Computed values

crystal & space group & case & functional & remark & result & observed \\
\hline
4H-SiC & P63mc & W on Si's site, on the 2a site with 4 C neighbours at a mean 1.88 Å & DD-RSH-CAM & spin-orbit coupling matters here, and is left out; less sure for a partly filled d or f shell & (2+/+) defect level above the top of the valence band 1.12 eV; (2+/+) defect level below the bottom of the conduction band 2.21 eV; (+/0) defect level above the top of the valence band 1.74 eV; (+/0) defect level below the bottom of the conduction band 1.59 eV & SiC (4H, P63mc): defect level below the conduction band = 1.45 eV (for W, deep donor (+/0), approximate optical photoionization threshold, photo-induced absorption threshold) \\
IGZO (InGaZnO4) & P2/m, no. 10 & P_O center, cation-ordered structure, O site coordinated by 3 In + 1 Zn, average distance 2.12 Å, total magnetic moment 0 μB for q = +7 and 1 μB for q = +6, metastable configuration for q = +7 & DFT-r2SCAN & it has rearranged away from the named sites; one charge is never the lowest (negative U); an unsure charge correction; one charge would lose its carrier to a band; this method missed its lab check & (7+/6+) defect level above the top of the valence band -0.47 eV; (7+/6+) defect level below the bottom of the conduction band 2.26 eV & - \\
an adatom of Ti on free-standing monolayer 2H-MoS2 & - & - & r2SCAN+rVV10 with spin–orbit coupling & such values missed their lab check & (2+/+) defect level above the top of the valence band 0.06 eV; (2+/+) defect level below the bottom of the conduction band 1.67 eV; vacuum-referenced (+2/+1) charge transition level -6.07 eV; (+/0) defect level above the top of the valence band 0.54 eV; (+/0) defect level below the bottom of the conduction band 1.19 eV; vacuum-referenced (+1/0) charge transition level -5.59 eV & - \\
monoclinic hafnium oxide & - & Ru_i center, spin-polarized, total moment 2 μB at charge state +4 and 1 μB at charge state +3 & DFT-r2SCAN & an unsure charge correction; this method missed its lab check & (4+/3+) defect level above the top of the valence band 0.41 eV; (4+/3+) defect level below the bottom of the conduction band 4.18 eV & - \\
gallium antimonide (GaSb) & - & Sn_Ga center & r2SCAN+rVV10 with HSE06 band edges + a hydrogenic model with r2SCAN's band mass & an unsure finite-size correction; spin-orbit coupling matters here, and is left out; this method missed its lab check & (+/0) defect level above the top of the valence band 0.88 eV; (+/0) defect level below the bottom of the conduction band 0.00 eV & - \\
BN & F-43m & vanadium (V, which isn't a vacancy) on B's site, in its lowest form at each charge & DFT-r2SCAN & not checked against measurements & (+/0) defect level above the top of the valence band 1.55 eV; pressure dependence of the (+1/0) level above EV, d(ET − EV)/dP 4 meV/GPa; ∂(E_CBM − ε(+1/0))/∂P -1 meV/GPa & - \\
zinc-blende SiGe & - & Rh_Si center, chemically ordered alloy, most stable configuration at every charge state & DFT-HSE06 & the same atoms are lower as another defect; the spin is unsure; not checked against measurements & (0/-) defect level above the top of the valence band 0.78 eV; pressure dependence of the (0/-1) level above EV, d(ET − EV)/dP -8 meV/GPa; ∂(E_CBM − ε(0/-1))/∂P -10 meV/GPa & - \\
beta-gallium oxide & - & technetium-on-gallium substitution, on the Ga site with 4 O neighbours at a mean 1.84 Å, net spin 1 μB at charge +3 and 2 μB at charge +2, in a metastable form at charge +2 & DFT-r2SCAN & this method missed its lab check & (3+/2+) defect level above the top of the valence band 0.38 eV; (3+/2+) defect level below the bottom of the conduction band 2.64 eV & - \\